DFT results

With r²SCAN ΔSCF on r²SCAN+rVV10 geometries, we obtain for a Mg atom (in C5H5Mg; bonded to 5 C, and to 3 O of the surface) of the adsorbed product of the step O-H* + MgCp2 → O-Mg(C5H5)* + CpH on MgO with a hydroxylated (111) face carrying bridging OH at an areal density of 13.1 nm⁻² (surface coverage 1.09 nm⁻²) (remark: not checked against measurements; the product may have lower forms) a core-level Mg 2p3/2 binding-energy shift (relative to Mg bonded to 10 C in gaseous MgCp2) of -3.95 eV, an initial-state part of the Mg 2p3/2 shift (relative to Mg bonded to 10 C in gaseous MgCp2) of -3.32 eV and a final-state (screening) part of the Mg 2p3/2 shift (relative to Mg bonded to 10 C in gaseous MgCp2) of -0.63 eV.